Calculated properties

DFT-HSE06 gives Ge on Y's site in cubic Y2O3 [Ia-3] (charge 0, spin 1/2, on the Y site with 6 O at a mean 2.28 Å, about C3 symmetry, nucleus: Y with 6 O at 2.27 to 2.32 Å, 5.45 Å from the atom with the most spin, mean of 3 alike) (remark: this charge is never the stable one; the isotropic part lacks core polarization) an isotropic ⁸⁹Y hyperfine coupling a of -0.84 MHz and an axial ⁸⁹Y hyperfine coupling b (A∥ = a + 2b) of -0.04 MHz.